compound  case  theory  remark  stable charge with the Fermi level at the VBM of 4H-SiC [e]  stable charge with the Fermi level at the CBM of 4H-SiC [e]
C_i near the SiO2/4H-SiC(0001) and (000-1) interfaces (structure model 3)  4.8 Å into a-SiO2 from interface 1 (Si-face 4H-SiC(0001)/SiO2), coordinated by 1 O and 1 Si in charge state +2, by 1 O and 2 Si in charge state -2  HISS  one site in one model; shallow levels aren't counted; includes a wider rearrangement of the stack; the defect moves or rebonds away from this site; its depth differs with its charge  2  0.00